formula; symmetry; case; method; maximum displacement of a host atom from its unrelaxed position [Å]
MgCu9In2; C2/m; neutral C interstitial, 36-atom cell; r²SCAN; 0.468
GaFe3Si2; P6/mmm; neutral carbon interstitial defect, 36-atom host supercell; r²SCAN; 0.405